Computed values

We ran r2SCAN+rVV10 on Fm-3m HfO2(111) on P63/mmc WS2(0001) and found that its work of separation is 0.37 J/m², its shortest distance across is 3.04 Å and its interface dipole is 0.08 eV.
When the antimony(0001)–rutile-structured silica(110) interface is calculated with r2SCAN+rVV10 (remark: this method failed a lab check: a work of adhesion's change between two substrates), the work of separation is 0.29 J/m², the work of adhesion (at most twice the metal's surface energy) is 0.29 J/m² and the contact angle is 91 degrees.
We ran r2SCAN+rVV10 on scandium monosilicide (010)/platinum silicide (101) and found that its work of separation is 3.11 J/m², its shortest distance across is 2.41 Å and its contact potential is -2.44 eV.
We ran r2SCAN+rVV10 on tantalum dioxide (100)/Mg3P2O8(011) (remark: this method failed a lab check: work of separation) and found that its work of separation is 1.26 J/m².
We ran r2SCAN+rVV10 on chromium aluminum carbide (0001)/rhombohedral germanium telluride (11-20) (remark: this method failed a lab check: work of separation) and found that its work of separation is 2.90 J/m².
We ran r2SCAN+rVV10 on the ruthenium aluminide (110)–potassium bromide (001) interface (remark: this method failed a lab check: a work of adhesion's change between two substrates) and found that its work of separation is 0.46 J/m², its work of adhesion (at most twice the metal's surface energy) is 0.46 J/m² and its contact angle is 146 degrees.
When palladium disulfide (001)/tricalcium tungstate (001) is calculated with r2SCAN+rVV10, the work of separation is 0.67 J/m², the shortest distance across is 2.50 Å and the interface dipole is 0.97 eV.
We ran r2SCAN+rVV10 on titanium nitride (100)/cubic tantalum nitride (100) and found that its work of separation is 3.69 J/m², its shortest distance across is 2.12 Å and its contact potential is -0.16 eV.